First-principles data

## InN3Sc2 [P-3m1]
r2SCAN+D3(BJ) results
conduction-band effective mass: 0.54 m₀

## BiKO2 [R-3m]
GGA-PBE results
conduction-band effective mass: 0.35 m₀

## HgBr2 (mercury dibromide), free-standing 2D crystal
r²SCAN results
conduction-band effective mass: 0.56 m₀

## In3AlP3As [R3m]
GGA-PBE results
conduction-band effective mass: 0.07 m₀

## HfO8Ti3 [Immm], +2.25% biaxial strain in the (001) plane
GLLB-SC results
remark: doubtful
conduction-band effective mass: 1.09 m₀

## Al2AsBN4 [Cm], at 2 GPa
GGA-PBEsol results
conduction-band effective mass: 1.04 m₀

## cubic cesium cadmium trichloride [Pm-3m]
MS2 results
conduction-band effective mass: 0.26 m₀

## InN5Sc3Y [Cm], -1.5% biaxial strain in the (010) plane
GGA-PBE results
conduction-band effective mass: 0.39 m₀

## InN4Sc2Y [I4/mmm], +6.75% shear strain between [110] and [001]
LDA results
conduction-band effective mass: 0.31 m₀

## InN3ScY [Cmcm]
GGA-PBE results
conduction-band effective mass: 0.38 m₀

## AlGaN2 [P3m1], +2% biaxial strain in the (0001) plane
WC results
conduction-band effective mass: 0.23 m₀

## AsO3Pb [Fm-3m]
GGA-PBE results
conduction-band effective mass: 0.23 m₀